Simulation summary

Calculations on Au2InSn (R3m) with PBEsol yield a lattice parameter a of 3.913 Å, a c lattice constant of 20.29 Å, a density of 11.62 g/cc, an average nearest-neighbour interatomic distance of 2.807 Å and a minimum atomic pair distance r$_{min}$ of 2.794 Å.

Calculations on O replacing S (site 2 of 3) in monoclinic Sr$_{2}$Hf$_{3}$S$_{8}$ (C2/m) (1 in every 16 substituted) with r2SCAN yield a calculated maximum gap around the Fermi energy of 2.094 eV and a calculated energy of the lowest unoccupied state relative to the highest occupied state of 2.094 eV.

Calculations on hexagonal WNi$_{2}$ (P6/mmm) with AM05 yield a ΔE$_{f}$ of -0.1 eV atom⁻¹.

Calculations on Tl2CrFeF6 (I4/mmm) with r2SCAN yield a largest on-site spin moment of 3.755 Bohr magnetons.

With r2SCAN, we obtain for orthorhombic Au$_{6}$Ag$_{5}$In(001) (Immm) (12.2 Å thick layer) (remark: doubtful) a density of electronic states g(E) within roughly 0.2 eV on either side of the Fermi level of 0.327 states/eV per atom.

With r2SCAN, we obtain for Mn4Fe2Pd2Co3Ni (I4mm) a magnetization M of 2.4 μB/atom.

With PBEsol, we obtain for a neutral In vacancy in cubic GdCu$_{4}$In (F$\bar{4}$3m) (cell size N$_{atoms}$ = 24) (remark: doubtful) a total magnetic moment per cell of 28.87 Bohr magnetons and a largest on-site spin moment of 6.828 Bohr magnetons.

With LDA, we obtain for the (11-20) surface of CaAl2Si2-type BaMg2As2 (P-3m1) (6.7 Å film) (remark: doubtful: it includes the strain energy of another functional's geometry) a surface energy of 0.9 J/m2.

Calculations on Nb2Co2GaSb (I-42d) with GAM (remark: doubtful: it includes the strain energy of another functional's geometry) yield a ΔE$_{f}$ of 0.0 eV atom⁻¹.

Calculations on tetragonal Ca$_{2}$PtAu (P4/mmm) with HSE06 yield a density of electronic states g(E) within roughly 0.4 eV on either side of the Fermi level of 0.362 states/eV per atom.

Calculations on Y2Pt2Sn (P4/mbm) with PET-OMAD-S (machine-learned potential) yield a mean atomic volume of 21 Å3/atom.

Calculations on tetragonal NpCu$_{2}$Ge$_{2}$ (I4/mmm) with EV93 yield a density of electronic states g(E) within roughly 0.2 eV on either side of the Fermi level of 1.055 states/eV per atom, a DOS spin polarization near E$_{F}$ of 78.19 % and a largest on-site spin moment of 3.768 Bohr magnetons. Experimentally, it has an ordered moment of 1.2 μB (ThCr2Si2 type, for Np).

With r2SCAN, we obtain for orthorhombic Co$_{4}$Pd$_{3}$(110) (Immm) (10.5 Å thick layer) a magnetization M of 1.2 μB/atom.

Calculations on orthorhombic BeCdSe$_{2}$(010) (Pmc2$_{1}$) (13.9 Å thick layer) with r2SCAN yield a surface energy of 0.4 J/m2.

With LDA, we obtain for tetragonal Hf$_{2}$ZnIn(110) (P4/mmm) (10.7 Å thick layer) a WF of 4.2 eV.

With HSE06, we obtain for a neutral native N interstitial in monoclinic Sc$_{2}$In$_{3}$AlN$_{6}$ (Cm) (cell size N$_{atoms}$ = 24) a calculated maximum gap around the Fermi energy of 1.282 eV, a calculated energy of the lowest unoccupied state relative to the highest occupied state of 1.282 eV, a total magnetic moment per cell of 0.998 Bohr magnetons and a largest on-site spin moment of 0.272 Bohr magnetons.

With PBEsol, we obtain for a neutral K vacancy (site 2 of 2) in K3TiNb2O9 (P-3m1) (30-atom cell, from the pure elements) a defect formation energy of 4.6 eV.

Calculations on Sb replacing Ni in cubic Ni$_{2}$GeO$_{4}$ (Fd$\bar{3}$m) (1 in every 8 substituted) with PBEsol+U (remark: doubtful: the moment doesn't fit the electron count, so bands are partly filled on this k-mesh) yield a total magnetic moment per cell of 13.34 Bohr magnetons and a largest on-site spin moment of 1.722 Bohr magnetons.

With LDA, we obtain for a neutral native As interstitial in monoclinic Ga$_{2}$Al$_{5}$As$_{7}$ (Cm) (cell size N$_{atoms}$ = 42) a calculated energy of the lowest unoccupied state relative to the highest occupied state of 0.200 eV.

With HSE06, we obtain for a neutral Pd-on-Pt antisite (7-fold site) in monoclinic SrCa$_{2}$Pt$_{8}$Pd (C2/m) (36-atom simulation cell, with respect to the elemental phases) (remark: doubtful: it includes the strain energy of another functional's geometry) a defect formation energy of 0.3 eV.

With rVV10, we obtain for a neutral S-on-Sb antisite in SbSBr (Pnma) (24-atom cell, from the pure elements) a defect formation energy of 2.0 eV.

Calculations on monoclinic CsCaMnCl$_{6}$(100) (C2) (3.5 Å thick layer) with r2SCAN+rVV10 yield a magnetization M of 0.4 μB/atom.

With HSE06, we obtain for monoclinic Ba$_{4}$Sr$_{2}$Ca$_{3}$(010) (C2/m) (7.0 Å thick layer) a calculated energy band gap of 0.0 eV.

With HSE06, we obtain for N replacing O in ilmenite NiTiO$_{3}$ (1 in every 24 substituted) (remark: not the ground state; doubtful: it includes the strain energy of another functional's geometry) a substitution energy E$_{sub}$ of 5.0 eV.